Zr2MnB4 (No. 71) by WC (remark: doubtful: it includes the strain energy of another functional's geometry) → energy of mixing from Zr3B4 and Mn3B4 in the Immm structure 234.2 meV/atom